DFT results

Crystal	Space group	System	Method	Remark	Result
SnWO5	Pm, no. 6	-1.5% (001) biaxial strain	PBEsol	doubtful	direction-averaged hole mass mh (harmonic mean) 2.056 m0; E(ε) − E(0) 6.258 meV atom⁻¹
ordered MoS1.75Se0.25	P3m1, no. 156	-	r²SCAN	-	direction-averaged hole mass mh (harmonic mean) 0.899 m0